DFT results

## KRbAl2As2O (space group P-1)
PBEsol+D3(BJ) results
remark: doubtful: it includes the strain energy of another functional's geometry
energy of mixing from Rb2Al2As2O and K2Al2As2O in the C2/m structure: 3.936 meV/atom